Simulation summary

Within DFT-r2SCAN, Ag2ZrTeO6 (R-3) is found to have an electronic permittivity of 4.84, an ionic permittivity of 16.9, a refractive index of 2.20, a birefringence of 0.031, a reflectance below the gap of 0.141 and an electronic polarisability of 16.5 Å³ per formula unit.